Computed values

With r2SCAN+rVV10, we obtain for C6H11NO2 (space group P21/c) an electrons per atom (filled shells, C 2p) of 2.7, a band centre from the valence band top (filled shells, C 2p) of -4.46 eV, an electrons per atom (filled shells, H 1s) of 0.7, a band centre from the valence band top (filled shells, H 1s) of -4.78 eV, an electrons per atom (filled shells, O 2p) of 4.7 and a band centre from the valence band top (filled shells, O 2p) of -3.06 eV.

Calculations on Li$_2$S$_2$ (space group P4$_2$/mnm, No. 136) with r2SCAN yield an energy of formation of -1.1 eV/atom.

Calculations on Y4InSnN2 (space group P-6m2) with r2SCAN yield a states at the Fermi level of 0.43 per eV per atom.

With r2SCAN+U+rVV10, we obtain for Br$_6$MnZr (space group P-31c, No. 163) a mean electron mass of 4.60 m_e.